Simulation summary

We ran r²SCAN on rhombohedral Fe₇Th₂ and found that its density is 9.86 g/cm³, its energy above competing phases is 35 meV/atom, its cohesive energy is 4.91 eV/atom and its states at Fermi level is 0.76 per eV per atom.

We ran r²SCAN on BeTaHfSi (P2₁/m, No. 11) and found that its density is 11.01 g/cm³, its cohesive energy is 6.33 eV/atom and its states at Fermi level is 0.376 per eV per atom.

We ran optB86b-vdW on GaPSe₂S₂ (P222, No. 16) and found that its density is 3.37 g/cm³ and its energy above competing phases is 60 meV/atom.

We ran r2SCAN+rVV10 on HfAsTe (Immm) and found that its density is 9.50 g/cm³, its energy above competing phases is 1 meV/atom, its cohesive energy is 5.01 eV/atom and its states at Fermi level is 0.11 per eV per atom.

We ran GGA-PBEsol on PdMn₂B (Cmcm, No. 63) and found that its density is 8.88 g/cm³, its energy above competing phases is 239 meV/atom and its states at Fermi level is 0.50 per eV per atom.

We ran r²SCAN on rock-salt hafnium(IV) carbide and found that its density is 12.66 g/cm³, its energy above competing phases is -79 meV/atom, its cohesive energy is 8.12 eV/atom and its states at Fermi level is 0.11 per eV per atom. When it is measured, the density is 12.6 g/cm³ (theoretical density) and the cohesive energy is 7.825 eV per atom (B1).

We ran GGA-PBEsol on TaIn₅Sc₃O₁₄ (P321, No. 150) and found that its density is 6.19 g/cm³, its energy above competing phases is 282 meV/atom and its states at Fermi level is 0.04 per eV per atom.

We ran r²SCAN on ScNi₂BiO₆ (R3, No. 146) and found that its density is 6.89 g/cm³, its energy above competing phases is 59 meV/atom and its cohesive energy is 5.03 eV/atom.

We ran r²SCAN on Au₂RhSc (P4/mmm, No. 123) and found that its density is 13.54 g/cm³ and its states at Fermi level is 0.175 per eV per atom.

We ran r²SCAN on Al₅La (P6/mmm, No. 191) and found that its density is 3.79 g/cm³, its energy above competing phases is 36 meV/atom, its cohesive energy is 3.93 eV/atom and its states at Fermi level is 0.49 per eV per atom.

We ran r²SCAN on MgSr₂BaSi₂O₈ (P-3m1, No. 164) and found that its density is 4.72 g/cm³, its energy above competing phases is -16 meV/atom and its cohesive energy is 6.07 eV/atom.

We ran r²SCAN on Ga₂GeS (I-42d, No. 122) and found that its density is 4.59 g/cm³, its energy above competing phases is 9 meV/atom and its cohesive energy is 3.50 eV/atom.

We ran r²SCAN on Ir₂Ca₃Ge₃ (Cmcm, No. 63) and found that its density is 7.26 g/cm³, its energy above competing phases is 15 meV/atom, its cohesive energy is 4.75 eV/atom and its states at Fermi level is 0.41 per eV per atom.

When MnCuAl2 (P4/mmm) is calculated with r²SCAN, the density is 5.37 g/cm³, the energy above competing phases is -2 meV/atom, the cohesive energy is 3.86 eV/atom and the states at Fermi level is 0.30 per eV per atom.

We ran r²SCAN on Al₁₀MgO₁₆ (C2/m, No. 12) and found that its density is 3.67 g/cm³ and its cohesive energy is 6.30 eV/atom.

When Zn2Sn2AsP3 (C2) is calculated with r²SCAN, the density is 4.79 g/cm³, the energy above competing phases is 3 meV/atom and the cohesive energy is 3.08 eV/atom.

When ScNi4Si (Cmmm) is calculated with r²SCAN, the density is 6.82 g/cm³, the energy above competing phases is 5 meV/atom, the cohesive energy is 5.11 eV/atom and the states at Fermi level is 0.62 per eV per atom.

When TiHf₂O₆ (Pbcn, No. 60) is calculated with r²SCAN, the density is 8.08 g/cm³, the energy above competing phases is 22 meV/atom and the cohesive energy is 7.45 eV/atom.

When Fe5NiB2 (I4/mcm) is calculated with r²SCAN, the density is 7.50 g/cm³, the energy above competing phases is 108 meV/atom, the cohesive energy is 5.15 eV/atom and the states at Fermi level is 0.57 per eV per atom.

We ran r²SCAN on Fe₇Mn₆ (I4/mmm, No. 139) and found that its density is 7.27 g/cm³, its energy above competing phases is 27 meV/atom and its cohesive energy is 3.98 eV/atom.

When manganese selenogallate (I-4, No. 82) is calculated with r²SCAN, the density is 4.81 g/cm³, the energy above competing phases is -16 meV/atom and the cohesive energy is 3.51 eV/atom.

When chalcopyrite silver aluminium diselenide (I-42d, No. 122) is calculated with r²SCAN, the density is 4.94 g/cm³, the energy above competing phases is -49 meV/atom and the cohesive energy is 3.62 eV/atom. In experiments on it, the density is 5.07 g/cm³ (chalcopyrite, X-ray).

When Co2(AsO4)Cl (P21/m) is calculated with r²SCAN, the density is 4.37 g/cm³, the energy above competing phases is 17 meV/atom and the cohesive energy is 4.35 eV/atom.

We ran r²SCAN on RhPt3 (I4/mmm) and found that its density is 19.07 g/cm³, its energy above competing phases is -2 meV/atom, its cohesive energy is 5.65 eV/atom and its states at Fermi level is 1.27 per eV per atom.